SCAN predicts that orthorhombic Sn₂Si (#74) (+0.5% uniaxial strain along [010]) has an average DOS within approximately ±0.2 eV of the Fermi level of 0.068 states/eV per atom. LAK predicts that B2 AlIr (Pm-3m) (remark: doubtful) has an average DOS within approximately ±0.2 eV of the Fermi level of 0.223 states/eV per atom. LAK gives D022 Ni₃Ta (#139) an average DOS within approximately ±0.2 eV of the Fermi level of 0.360 states/eV per atom and an average Fermi velocity of 4.556 10⁵ m/s. LDA predicts that hexagonal RuMo (#187) has an average DOS within approximately ±0.2 eV of the Fermi level of 0.894 states/eV per atom, an average Fermi velocity of 5.150 10⁵ m/s, a direction-averaged Drude plasma frequency of 7.375 eV, an in-plane Drude plasma frequency of 7.694 eV, a Drude plasma energy ħω_p along the c axis of 6.692 eV and an orientationally averaged ρλ figure of merit of 5.815 10⁻¹⁶ Ω m². optB86b-vdW predicts that orthorhombic TaNbP₂ (#25) has an average DOS within approximately ±0.2 eV of the Fermi level of 0.181 states/eV per atom and an average Fermi velocity of 3.419 10⁵ m/s. r2SCAN+rVV10 gives tetragonal Cr₆RuRhN₂ (#123) an average DOS within approximately ±0.2 eV of the Fermi level of 1.242 states/eV per atom. r²SCAN predicts that LaPd2P2 (I4/mmm) (+3.6% biaxial strain in the (001) plane, other dimensions held) has an average DOS within approximately ±0.2 eV of the Fermi level of 0.312 states/eV per atom, an energy relative to the unstrained structure of 35.76 meV per atom and a mean in-plane stress σ∥ (positive = tensile) of 8.334 GPa. GGA-PBE gives tetragonal Ba₂Zr₂N₃F₃ (#99) (-1.5% biaxial strain in the (001) plane, other dimensions held) (remark: doubtful: the k-mesh, or the interpolation on it, may be too coarse) an average DOS within approximately ±0.2 eV of the Fermi level of 0.139 states/eV per atom. GGA-PBE predicts that tetragonal V₆PtPd (#123) (+1% biaxial strain in the (001) plane) has an average DOS within approximately ±0.2 eV of the Fermi level of 1.347 states/eV per atom, an energy relative to the unstrained structure of 1.677 meV per atom and a mean in-plane stress σ∥ (positive = tensile) of 1.815 GPa. GGA-PBE gives W3GeSi5 (Fmm2) (-3% uniaxial strain along [001]) (remark: doubtful) an average DOS within approximately ±0.2 eV of the Fermi level of 0.088 states/eV per atom. GGA-PBEsol gives epsilon-ZrH₂ (at 4 GPa) an average DOS within approximately ±0.2 eV of the Fermi level of 0.178 states/eV per atom, a direction-averaged Drude plasma frequency of 3.845 eV, an in-plane Drude plasma frequency of 3.797 eV, a Drude plasma energy ħω_p along the c axis of 3.939 eV, an orientationally averaged ρλ figure of merit of 19.48 10⁻¹⁶ Ω m² and a basal-plane resistivity scaling figure of merit (ρ0λ) of 19.98 10⁻¹⁶ Ω m². GGA-PBEsol gives rhombohedral ZrNbO₄ (#166) an average DOS within approximately ±0.2 eV of the Fermi level of 0.911 states/eV per atom. GGA-PBEsol predicts that tetragonal Ba₂NbTiO₆ (#123) (+1.8% shear strain between [100] and [001]) has an average DOS within approximately ±0.2 eV of the Fermi level of 0.199 states/eV per atom, an energy relative to the unstrained structure of 1.385 meV per atom and a shearing stress of 1.884 GPa. GGA-PBE predicts that tetragonal MnFeNi₂ (#119) (+3.6% biaxial strain in the (001) plane) (remark: not the ground state) has an average DOS within approximately ±0.2 eV of the Fermi level of 0.939 states/eV per atom, an average Fermi velocity of 2.167 10⁵ m/s, a spin polarization near EF of -12.83 % and a largest on-site spin moment of 3.023 Bohr magnetons. WC predicts that cubic Cd₃GaN (#221) has an average DOS within approximately ±0.2 eV of the Fermi level of 0.591 states/eV per atom. LAK gives hexagonal PdCu₃InBi (#187) an average DOS within approximately ±0.2 eV of the Fermi level of 0.321 states/eV per atom. r²SCAN predicts that rock-salt ZrN (Fm-3m) has an average DOS within approximately ±0.2 eV of the Fermi level of 0.323 states/eV per atom and an average Fermi velocity of 10.49 10⁵ m/s. GGA-PBEsol gives Pd an average DOS within approximately ±0.2 eV of the Fermi level of 2.138 states/eV per atom and an average Fermi velocity of 2.963 10⁵ m/s. LDA predicts that monoclinic HfZrN₂ (#12) (+2.4% biaxial strain in the (010) plane) has an average DOS within approximately ±0.2 eV of the Fermi level of 0.313 states/eV per atom. r²SCAN predicts that cubic Fe₂RuGa (#225) has an average DOS within approximately ±0.2 eV of the Fermi level of 0.915 states/eV per atom, an average Fermi velocity of 3.188 10⁵ m/s, a spin polarization near EF of -56.60 % and a largest on-site spin moment of 2.749 Bohr magnetons. LDA predicts that L12 PdFe3 (Pm-3m) has an average DOS within approximately ±0.2 eV of the Fermi level of 1.277 states/eV per atom, a spin polarization near EF of -35.17 % and a largest on-site spin moment of 2.524 Bohr magnetons. GGA-PBEsol predicts that trigonal TiTaAlC (#164) (-1.5% biaxial strain in the (0001) plane) has an average DOS within approximately ±0.2 eV of the Fermi level of 0.269 states/eV per atom, an energy relative to the unstrained structure of 8.527 meV per atom and a mean in-plane stress σ∥ (positive = tensile) of -6.122 GPa. LAK gives antifluorite Mg2Sn (Fm-3m) an average DOS within approximately ±0.2 eV of the Fermi level of 0.058 states/eV per atom. GFN1-xTB (tight binding) predicts that trigonal NbWS₃Se (#156) (-2% uniaxial strain along [11-20]) has an average DOS within approximately ±0.2 eV of the Fermi level of 0.754 states/eV per atom, an energy relative to the unstrained structure of 3.087 meV per atom and a stress along the uniaxial loading direction (positive for tension) of -3.085 GPa. LAK predicts that cubic Ca₂HgSb (#225) (+3% biaxial strain in the (111) plane) has an average DOS within approximately ±0.2 eV of the Fermi level of 0.745 states/eV per atom and an average Fermi velocity of 5.645 10⁵ m/s. GGA-PBE gives trigonal TiPt₃Al₂ (#164) an average DOS within approximately ±0.2 eV of the Fermi level of 0.543 states/eV per atom. GGA-PBE gives a 2D sheet of Ga₂SSeTe an average DOS within approximately ±0.2 eV of the Fermi level of 0.264 states/eV per atom. r²SCAN gives orthorhombic Zr₂PtNi (#38) (+1.5% biaxial strain in the (001) plane) an average DOS within approximately ±0.2 eV of the Fermi level of 0.594 states/eV per atom and an average Fermi velocity of 3.616 10⁵ m/s. PW91 gives trigonal ScMn₂Sb₂ (#164) (-1.2% biaxial strain in the (0001) plane) an average DOS within approximately ±0.2 eV of the Fermi level of 0.862 states/eV per atom and a largest on-site spin moment of 3.211 Bohr magnetons. GGA-PBEsol predicts that orthorhombic PtNiSi₂ (#31) has an average DOS within approximately ±0.2 eV of the Fermi level of 0.275 states/eV per atom. LDA gives tetragonal AgGa₂ (#123) an average DOS within approximately ±0.2 eV of the Fermi level of 0.294 states/eV per atom and an average Fermi velocity of 10.53 10⁵ m/s. revPBE predicts that alpha′-Ag₃In (remark: doubtful) has an average DOS within approximately ±0.2 eV of the Fermi level of 0.326 states/eV per atom.